Computed values

According to DFT (r2SCAN), V4ZnC2As in P-6m2, No. 187 has a density of states within about 0.2 eV of the Fermi level of 0.517 states/eV per atom. According to SevenNet-0 (machine-learned potential), Sn3Ge4Si3 in Imm2, No. 44 (under biaxial strain of +1.5% in the (001) plane) has an energy relative to the unstrained cell of 2.161 meV/atom and a mean in-plane stress, positive in tension of 0.862 GPa.